## MgAl4 (space group P-1), (010) face, film thickness 14.1 Å
DFT (LDA) results
remark: doubtful
D(E) averaged from about 0.2 eV below to about 0.2 eV above EF: 0.365 states/eV per atom

## In3NPAs (space group P3m1)
PET-MAD-S 1.6 (machine-learned potential) results
minimum optical phonon frequency ω_min at the Γ point (imaginary modes negative): 40.28 cm^-1

## ordered Sn0.25Ge0.125Si0.625 (space group R3m), aluminum incorporated on the silicon sublattice (next to 4 Si), 1 in every 20 substituted
PET-OMat-S (machine-learned potential) results
substitution energy: 0.1 eV

## antifluorite K2O (space group Fm-3m), (110) face, film thickness 6.7 Å
PBE+D3(BJ) results
E_vac − E_VBM: 2.6 eV